crystal  system  method  remark  isotropic ²⁹Si hyperfine parameter A$_{iso}$ [MHz]  anisotropic part b of the silicon-29 hyperfine interaction (where A∥ = a + 2b) [MHz]
elemental silicon (Si)  Pd$_{\mathrm{Si}}$, charge +1, spin 1/2, about C3v symmetry, nucleus: Si with 3 Si at 2.34 Å and 1 Pd at 2.40 Å, with the most spin  PBEsol on HSE06 geometries  the isotropic part lacks core polarization  -64.7  -27.6